Calculated properties

- Ni2Pt8Ga (C2/m, no. 12): DFT-r2SCAN Fermi-level density of states g(EF) in the presence of SOC 0.83 per eV per atom
- UFeH6 (C2/m): r2SCAN shifted to the HSE06 gap computed energy difference ΔE (absorption onset minus band gap) 0.08 eV, threshold energy for direct absorption of 10 per micrometer 2.99 eV, 589 nm absorption coefficient due to k-conserving transitions 0.00 per μm, photovoltaic efficiency limit of a 0.5 μm film from direct optical transitions 12.8 %
- ZrTiCSb (P-6m2): DFT-r2SCAN unscreened free-carrier plasma energy ħω_p 4.61 eV, smallest principal Drude plasma energy ħω_p 3.30 eV, lowest volume plasmon energy Ep 18.72 eV, −ε′/ε″ (633 nm) 0.13, solar absorptivity of the opaque material 43 %, daylight transmission at 10 nm thickness 29 %
- TiNbCP (P-3m1): DFT-r2SCAN average interband ε₂ between 800 and 2500 nm 41
- BaSr2Mg3 (P4/mmm, no. 123): DFT-r2SCAN density of states at the Fermi level 0.82 per eV per atom
- C11H15N3O2 (C2/c, no. 15): r2SCAN+rVV10 Vzz(O) -16.8 ×10²¹ V/m², EFG asymmetry (O) 0.15, abs(CQ) for O 10.4 MHz, highest ν_NQR(O) 3.10 MHz
- YCoSi (I4/mmm): DFT-r2SCAN magnetic moment 0.00 μB/atom
- Li5Rh3O8 (P-1, no. 2): DFT-r2SCAN magnetic moment 0.12 μB/atom
- SrLaN2 (C2/m, no. 12): DFT-r2SCAN Sr-4d N(EF) per eV per Sr atom 0.13, La-5d N(EF) per eV per La atom 0.24, La-4f N(EF) per eV per La atom 0.041, N-2p N(EF) per eV per N atom 0.11
- BaIrPd2In4 (R-3m, no. 166): DFT-r2SCAN color coordinate L* 76, CIELAB a* 2, b* coordinate in CIELAB colour space 17, CIELAB chroma C* 18
- RbSrVSe4 (P21/m, no. 11): r2SCAN+rVV10 average Bader volume per Rb atom 28.5 Å³, average Bader volume per Sr atom 19.6 Å³, average Bader volume per V atom 10.6 Å³, average Bader volume per Se atom 38.2 Å³
- SrCuGaF6 (C2, no. 5): DFT-r2SCAN ΔEf -2.92 eV/atom
- Sc4RuRh3 (I4/mmm, no. 139): DFT-r2SCAN reflectance dip wavelength 410 nm, reflectivity at the dip wavelength 33 %
- AgCu2GeS4 (I-42m): DFT-r2SCAN Ag-4d N(EF) per eV per Ag atom 0.47, Cu-3d N(EF) per eV per Cu atom 1.05, Ge-4s N(EF) per eV per Ge atom 0.009, Ge-4p N(EF) per eV per Ge atom 0.048, S-3p N(EF) per eV per S atom 0.83
- CsTi2(PO3F)2(PO4)F2 (P2/c, no. 13): DFT-r2SCAN average Bader volume per Cs atom 38.0 Å³, average Bader volume per Ti atom 6.7 Å³, average Bader volume per P atom 2.8 Å³, average Bader volume per O atom 16.4 Å³, average Bader volume per F atom 16.5 Å³
- Pd5Cu2Ag2 (P-1): DFT-r2SCAN shortest Pd–Cu bond length 2.68 Å, dNN(Pd–Pd) 2.70 Å, shortest Cu–Ag bond length 2.71 Å
- Au2Am(SO4)4 (C2/m, no. 12): DFT-r2SCAN shortest S–O bond length 1.46 Å, shortest Au–O bond length 2.00 Å, shortest Am–O bond length 2.45 Å
- KLi2AcBi2 (P-3m1, no. 164): r2SCAN+rVV10 shifted to the HSE06 gap long-wavelength refractive index 3.25, electronic dielectric constant 10.6, refractive index at 589 nm 4.13, double refraction at long wavelengths 0.044, birefringence at 589 nm 1.299, threshold energy for direct absorption of 1 per micrometer 1.49 eV
- Cs2Pu3O8(SeO3)2 (P-1, no. 2): r2SCAN+U selenium 4p occupation number per atom 2.1, VBM-referenced center of mass of the occupied Se 4p partial DOS -4.88 eV, oxygen 2p occupation number per atom 4.5, VBM-referenced center of mass of the occupied O 2p partial DOS -2.72 eV
- PtCu2Au (Pmmm, no. 47): DFT-r2SCAN 44 component of the elastic stiffness tensor in Voigt notation 83.9 GPa, 55 component of the elastic stiffness tensor in Voigt notation 53.4 GPa, 66 component of the elastic stiffness tensor in Voigt notation 87.2 GPa
- FeH2P3O10 (P21/c, no. 14): r2SCAN+U shear modulus μ 27.5 GPa, tensile modulus 64.8 GPa, Poisson ratio 0.18, density 2.76 g/cm^3, B 31.5 GPa, universal anisotropy factor AU 0.83
- scheelite-type terbium chromate(V): r2SCAN+U shifted to the HSE06 gap long-wavelength refractive index 2.20, electronic dielectric constant 4.86, refractive index at 589 nm 2.31, double refraction at long wavelengths 0.103, birefringence at 589 nm 0.126, threshold energy for direct absorption of 1 per micrometer 2.60 eV
- CuAu3Al2 (C2/m, no. 12): DFT-r2SCAN interband ε2 at 0.5 eV 100, interband ε2 at 0.75 eV 60, interband ε2 at 1 eV 37, interband ε2 at 1.25 eV 32, interband ε2 at 1.5 eV 27, interband ε2 at 2 eV 19
- Y2SiP (Cmcm, no. 63): DFT-r2SCAN interband ε2 at 0.5 eV 17, interband ε2 at 0.75 eV 13, interband ε2 at 1 eV 11, interband ε2 at 1.25 eV 12, interband ε2 at 1.5 eV 13, interband ε2 at 2 eV 10